Calculated properties

Ga₄GeSb₂Te (I4̄), carriers: electrons | HSE | HSE06 minimum same-k energy spacing from the lowest conduction band to the next near the conduction band minimum (up to 5 eV): 0.31 eV
chalcopyrite BeSnP₂ | HSE | HSE06 minimum same-k energy spacing from the lowest conduction band to the next near the conduction band minimum (up to 5 eV): 0.13 eV
K₂SnP₂S₆ (P3̄) | HSE | HSE06 minimum same-k energy spacing from the lowest conduction band to the next near the conduction band minimum (up to 5 eV): 1.82 eV | average effective mass of the heavier carrier (HSE06): 1.795 m0
Ag2HgGeS4 (Pc), carriers: electrons | HSE | HSE06 minimum same-k energy spacing from the lowest conduction band to the next near the conduction band minimum (up to 5 eV): 1.34 eV
ZnSb₂F₈ (P2₁/c), carriers: electrons | HSE | HSE06 minimum same-k energy spacing from the lowest conduction band to the next near the conduction band minimum (up to 5 eV): 0.09 eV
wurtzite-derived orthorhombic ZnSnN₂ (Pna2₁) | HSE | HSE06 minimum same-k energy spacing from the lowest conduction band to the next near the conduction band minimum (up to 5 eV): 2.73 eV
SbCl₃F₂ (I4̄) | HSE | HSE06 minimum same-k energy spacing from the lowest conduction band to the next near the conduction band minimum (up to 5 eV): 0.99 eV | HSE06 limited electron DOS mass: 0.76 m0
GaGeI (Cmcm) | HSE | HSE06 minimum same-k energy spacing from the lowest conduction band to the next near the conduction band minimum (up to 5 eV): 0.00 eV
BaYCuTe₃ (Cmcm) | HSE | HSE06 minimum same-k energy spacing from the lowest conduction band to the next near the conduction band minimum (up to 5 eV): 0.49 eV | larger of the electron and hole density-of-states effective masses (HSE06): 0.508 m0
Ag₂BeSiS₄ (Pc), carriers: electrons | HSE | HSE06 minimum same-k energy spacing from the lowest conduction band to the next near the conduction band minimum (up to 5 eV): 0.62 eV
In₅Se₅Br (Pmn2₁) | HSE | HSE06 minimum same-k energy spacing from the lowest conduction band to the next near the conduction band minimum (up to 5 eV): 0.00 eV
AgZn₂InS₄ (I4̄) | HSE | HSE06 minimum same-k energy spacing from the lowest conduction band to the next near the conduction band minimum (up to 5 eV): 1.79 eV
α-MnMoO₄, carriers: electrons | HSE (remark: without spin-orbit coupling) | HSE06 minimum same-k energy spacing from the lowest conduction band to the next near the conduction band minimum (up to 5 eV): 0.02 eV
CuInSnS₄ (Imma) | HSE | HSE06 minimum same-k energy spacing from the lowest conduction band to the next near the conduction band minimum (up to 5 eV): 0.00 eV
pyrite-type SnN₂ | HSE | HSE06 minimum same-k energy spacing from the lowest conduction band to the next near the conduction band minimum (up to 5 eV): 1.67 eV | average effective mass of the heavier carrier (HSE06): 0.686 m0
AlGeTe (R3̄m) | HSE | HSE06 minimum same-k energy spacing from the lowest conduction band to the next near the conduction band minimum (up to 5 eV): 0.46 eV
Tl₂CdSnS₄ (I4̄2m) | HSE | HSE06 minimum same-k energy spacing from the lowest conduction band to the next near the conduction band minimum (up to 5 eV): 1.71 eV
Ba₃Ge₂Sb₄ (P2₁/c) | HSE | HSE06 minimum same-k energy spacing from the lowest conduction band to the next near the conduction band minimum (up to 5 eV): 0.00 eV
MgGa₂SnAs₄ (I4̄2m), carriers: electrons | HSE | HSE06 minimum same-k energy spacing from the lowest conduction band to the next near the conduction band minimum (up to 5 eV): 0.82 eV
K₂Zn₃SiAs₄ (C222) | HSE | HSE06 minimum same-k energy spacing from the lowest conduction band to the next near the conduction band minimum (up to 5 eV): 0.95 eV
chalcopyrite AgGaTe₂ | HSE | HSE06 minimum same-k energy spacing from the lowest conduction band to the next near the conduction band minimum (up to 5 eV): 1.30 eV | larger of the electron and hole density-of-states effective masses (HSE06): 0.339 m0
Si2BP (I-42d) | HSE | HSE06 minimum same-k energy spacing from the lowest conduction band to the next near the conduction band minimum (up to 5 eV): 0.00 eV
K₂Zn₅As₄ (Cmcm) | HSE | HSE06 minimum same-k energy spacing from the lowest conduction band to the next near the conduction band minimum (up to 5 eV): 0.32 eV
Sr₃Ge₂P₄ (P2₁/c) | HSE | HSE06 minimum same-k energy spacing from the lowest conduction band to the next near the conduction band minimum (up to 5 eV): 0.00 eV
Ga₂Te₃ (Cc) | HSE | HSE06 minimum same-k energy spacing from the lowest conduction band to the next near the conduction band minimum (up to 5 eV): 0.06 eV
rock-salt PbTe (Fm3̄m), carriers: electrons | HSE | HSE06 minimum same-k energy spacing from the lowest conduction band to the next near the conduction band minimum (up to 5 eV): 1.33 eV
delafossite AgAlO2 (R-3m) | HSE | HSE06 minimum same-k energy spacing from the lowest conduction band to the next near the conduction band minimum (up to 5 eV): 4.84 eV
RhSbSe (P213) | HSE | HSE06 minimum same-k energy spacing from the lowest conduction band to the next near the conduction band minimum (up to 5 eV): 0.00 eV | HSE06 limited electron DOS mass: 3.117 m0
defect chalcopyrite ZnIn₂Te₄ | HSE | HSE06 minimum same-k energy spacing from the lowest conduction band to the next near the conduction band minimum (up to 5 eV): 0.29 eV
CuIn3Sb2Te2 (P-4m2), carriers: electrons | HSE | HSE06 minimum same-k energy spacing from the lowest conduction band to the next near the conduction band minimum (up to 5 eV): 1.39 eV
LaZnPO (P4/nmm) | HSE | HSE06 minimum same-k energy spacing from the lowest conduction band to the next near the conduction band minimum (up to 5 eV): 0.52 eV
zinc-blende Ge₀.₅Si₀.₅ | HSE | HSE06 minimum same-k energy spacing from the lowest conduction band to the next near the conduction band minimum (up to 5 eV): 0.28 eV